Formula	Space group	System	Method	Remark	E_surf [J/m2]
CaZn2Bi2	P-3m1	(11-20) surface, 9.1 Å film	PBEsol	-	0.43
WCoGe	P-62m	(10-10) surface, 10.4 Å film	PBEsol	doubtful: the cells may differ in a second way, such as a distortion that only some of them made, so their differences needn't come from the stated change	2.55
HfZn8 intermetallic	I4/mmm, #139	(100) face, slab thickness = 8.3 Å	PBEsol	-	1.13
CrAu8Ag2	P-1	(100) surface, 9.8 Å film	SevenNet-0 (machine-learned potential)	not the ground state	0.80
thallium indium iodide (Tl3In2I5)	C2/m, #12	(110) face, slab thickness = 9.2 Å	HISS	doubtful: it includes the strain energy of another functional's geometry	0.13
nickel niobium phosphide (NiNbP2)	P6_3/mmc, #194	(10-10) face, slab thickness = 11.6 Å	r2SCAN	-	1.89
W6Mo intermetallic	I4/mmm, #139	(101) face, slab thickness = 9.4 Å	MS-PBEl	doubtful: it includes the strain energy of another functional's geometry	4.11
calcium ruthenium phosphide (CaRuP)	P4/nmm, #129	(100) face, slab thickness = 12.1 Å	HSE06	doubtful: it includes the strain energy of another functional's geometry	1.23
MgZrPd2 intermetallic	P4/mmm, #123	(110) face, slab thickness = 6.8 Å	PET-OMAD-S (machine-learned potential)	-	1.31
cesium sodium mercury fluoride (CsNaHgF6)	P312, #149	(11-20) face, slab thickness = 8.9 Å	LDA	doubtful: it includes the strain energy of another functional's geometry	0.34
InBN2 (110)	I-42d, #122	slab thickness = 7.9 Å	HSEsol	doubtful: it includes the strain energy of another functional's geometry	1.45
Ti5Mn4Fe intermetallic	P4/mmm, #123	(101) face, slab thickness = 8.6 Å	r2SCAN	doubtful	1.96
Ba2ZnIn intermetallic	Fm-3m, #225	(110) face, slab thickness = 11.6 Å	PBEsol	-	0.47
ruthenium chromium phosphide (RuCrP2)	Pmc2_1, #26	(110) face, slab thickness = 8.1 Å	SevenNet-l3i5 (machine-learned potential)	-	1.46
LaNiCu2 intermetallic	R3m, #160	(11-20) face, slab thickness = 6.2 Å	vdW-DF3-opt1	doubtful: it includes the strain energy of another functional's geometry	1.47
CrIr5 intermetallic	Cmmm, #65	(010) face, slab thickness = 11.4 Å	PBEsol	-	3.12
lithium zirconium fluoride (Li2ZrF6)	P-31m, #162	(10-10) face, slab thickness = 12.9 Å	PBEsol	-	0.27
Sr2TeBr2	P-3m1	(11-20) surface, 9.5 Å film	PET-MAD-S 1.6 (machine-learned potential)	-	0.47
magnesium cadmium oxide (MgCdO2)	Pmmn, #59	(010) face, slab thickness = 9.0 Å	MACE-MPA-0 (machine-learned potential)	-	0.56
MnCo4 intermetallic	I4/m, #87	(101) face, slab thickness = 8.7 Å	r2SCAN	-	2.71
WCrB2	I41md	(100) surface, 4.5 Å film	SevenNet-l3i5 (machine-learned potential)	-	3.47
TaPt	Pmma	(100) surface, 16.1 Å film	PET-OMat-S (machine-learned potential)	-	2.05
Hf5Co4Pd	P4/mmm	(101) surface, 9.2 Å film	HSE06	doubtful: it includes the strain energy of another functional's geometry	2.46
wolframite NiWO4 (110)	-	slab thickness = 7.1 Å	MACE-MPA-0 (machine-learned potential)	not the ground state	0.84